At the r²SCAN+SOC level, InGaNSb (Pmc21) (+2% uniaxial strain along [001]) shows a V/N of 21.4 Å3/atom. At the LAK level, orthorhombic Ag5NiSn2 (Pmm2) shows a DOS within ~0.2 eV of EF of 0.327 states/eV per atom. At the DFT (r2SCAN) level, rhombohedral GaB4N5 (R3m) shows a conduction-band effective mass of 0.49 m₀. At the SevenNet-0 (machine-learned potential) level, tetragonal Zr2CN (P4/mmm) shows an elastic stiffness coefficient c44 of 103.4 GPa, a Voigt-Reuss-Hill Poisson ratio ν_VRH of 0.278, a polycrystalline P-wave velocity of 7.737 km/s, a vt (polycrystal) of 4.289 km/s and a Debye temperature derived from elastic moduli of 608.8 K.